First-principles data

GeSi3 in P-4m2 | DFT (LDA) | lowest zone-center optical phonon frequency (negative if imaginary) 119.0 cm⁻¹
B2AlP2As in P3m1, +1.2% uniaxial strain along [0001] | PET-MAD-S 1.6 (machine-learned potential) | lowest zone-center optical phonon frequency (negative if imaginary) 111.8 cm⁻¹
ordered Si₀.₅Ge₀.₅ in P3m1, No. 156, -2% [0001] uniaxial strain | DFT-PBEsol | lowest zone-center optical phonon frequency (negative if imaginary) 59.10 cm⁻¹
Pb₂BiTaO₆ in Amm2, No. 38 | SevenNet-0 (machine-learned potential) | lowest zone-center optical phonon frequency (negative if imaginary) 30.71 cm⁻¹
Ni₄MnCu₃ in I4/mmm, No. 139 | MACE-MPA-0 (machine-learned potential) | lowest zone-center optical phonon frequency (negative if imaginary) 103.4 cm⁻¹
YGaN2 in P3m1, -1.2% biaxial strain in the (0001) plane | DFT-PBEsol | lowest zone-center optical phonon frequency (negative if imaginary) 114.3 cm⁻¹ | average high-frequency dielectric constant 7.247
1T-TiSe₂ in P-3m1, No. 164, +0.8% (0001) biaxial strain | rev-vdW-DF2 | lowest zone-center optical phonon frequency (negative if imaginary) 138.1 cm⁻¹
MoSeTe in P-3m1 | PBE+D3(BJ) | lowest zone-center optical phonon frequency (negative if imaginary) 31.19 cm⁻¹
ordered Nb₀.₂₅Ta₀.₇₅O₂ in Cm, No. 8 | MACE-MPA-0 (machine-learned potential) | lowest zone-center optical phonon frequency (negative if imaginary) 51.05 cm⁻¹
3R-WS2 in R3m, -1% biaxial strain in the (10-10) plane | GFN1-xTB (tight binding) | lowest zone-center optical phonon frequency (negative if imaginary) 310.5 cm⁻¹
antifluorite Li₂Te in Fm-3m, No. 225 | DFT-PBE | lowest zone-center optical phonon frequency (negative if imaginary) 243.3 cm⁻¹ | average high-frequency dielectric constant 4.969 | directionally averaged long-wavelength refractive index 2.229 | birefringence Δn (n_e − n_o) 0.000
BaPd2P2 in P4/mmm | CHGNet 0.3.0 (machine-learned potential) | lowest zone-center optical phonon frequency (negative if imaginary) -78.11 cm⁻¹